First-principles data

When Al5PdY [P4/mmm, tetragonal] (uniaxial strain ∥ [100]: +1%) is calculated with r2SCAN+D3(BJ)-ATM, the density of states within about 0.2 eV of the Fermi energy is 0.285 states/eV per atom, the strain energy per atom is 1.086 meV/atom and the uniaxial tensile stress (negative in compression) is 1.920 GPa.

When GeNi2Pt [I-4m2, tetragonal] is calculated with DFT (PBEsol), the density of states within about 0.2 eV of the Fermi energy is 0.713 states/eV per atom and the avg. Fermi velocity vF is 3.618 10⁵ m/s.

We ran DFT (PBEsol) on Fe4Ga3Ge [R3, rhombohedral] and found that its density of states within about 0.2 eV of the Fermi energy is 0.774 states/eV per atom, its spin polarisation in the vicinity of the Fermi level is -54.76 % and its largest atomic spin magnetic moment is 1.866 Bohr magnetons.

When anti-CdCl2-type CY2 is calculated with r2SCAN meta-GGA, the density of states within about 0.2 eV of the Fermi energy is 0.760 states/eV per atom and the avg. Fermi velocity vF is 2.259 10⁵ m/s.

We ran r2SCAN meta-GGA on B2 ScZn [Pm-3m] and found that its density of states within about 0.2 eV of the Fermi energy is 0.768 states/eV per atom and its avg. Fermi velocity vF is 4.183 10⁵ m/s.

When A15 AuV3 (ε = +2% along [110], all other strain components zero) is calculated with DFT-LDA, the density of states within about 0.2 eV of the Fermi energy is 1.826 states/eV per atom.

When Au3BiIn [P3m1, trigonal] (+1% (0001) biaxial strain) is calculated with LAK, the density of states within about 0.2 eV of the Fermi energy is 0.316 states/eV per atom.

We ran r2SCAN meta-GGA on monteponite (CdO) (-0.8% (001) biaxial strain) and found that its density of states within about 0.2 eV of the Fermi energy is 0.040 states/eV per atom, its strain energy per atom is 1.275 meV/atom and its average in-plane normal stress (+ tensile, − compressive) is -1.925 GPa.